Calculated properties

Task: estimate the DFT (r2SCAN) result for an O atom (bonded to 2 In and 1 Ga; to 1 In and 1 Ga without the defect; 3.53 Å from the defect) at interstitial H (charge +1; as a hydroxyl; nearest metals Zn at 2.4 Å, In at 2.6 Å, In at 2.7 Å, Zn at 2.9 Å and Zn at 3.0 Å) in InGaZnO₄ quenched into the amorphous state at 3 K ps⁻¹ (remark: not checked against measurements; a learned potential made the glass; without the cell's charged background, about 0.2 eV higher per unit of positive charge; with the core hole its sign may differ).
Answer: ΔEB(O 1s, initial state) with respect to the pristine-film O average -0.27 eV and initial-state ΔBE(O 1s) vs. the same atom without the defect 0.38 eV